We ran rev-vdW-DF2//r²SCAN+rVV10 on the reaction Si-H* + Si2Cl6 → Si-Si(SiCl3)Cl2* + HCl (ligand exchange on a hydrogen-ended surface; SiCl3 = trichlorosilyl) on H-passivated Si(100)-(2×1), each dimer atom bonded to one H (1.18 nm² surface cell) (remark: not checked against measurements) and found that its precursor-state adsorption energy before reaction (negative = bound) is -0.46 eV, its energy change on going from the separated reactants to the separated products is 0.29 eV, its overall reaction energy at the best site found, separated reactants to separated products is 0.19 eV, its energy of reaction from isolated reactants to adsorbed products, before any product desorbs is 0.30 eV and its desorption energy of the gaseous product is -0.02 eV.